First-principles data

Crystal; Symmetry; Case; Method; Remark; CBM effective mass [m_e]
C20H16Br2; P-1; at 1.5 GPa; r2SCAN+D3(BJ); -; 1.31
Hf₂SnS₂Se₄; P3m1; -; HSE06+D3; -; 0.44
Sn₃CdS₄; P4̄3m; -; TASK; -; 0.38
La₂Te₂HF; P6̄m2; -; rSCAN; -; 0.36
Sr₂MgH₆; P3̄m1; -; mBEEF; doubtful; 0.45
CaV₂O₆; C2/m; under uniaxial strain of -1.5% in the [010] direction; MS0; doubtful; 6.36
Ca3HfGeO7; I4mm; -; PBEsol; -; 0.53
PbCuSeF; P4/nmm; -; PBEsol; -; 0.28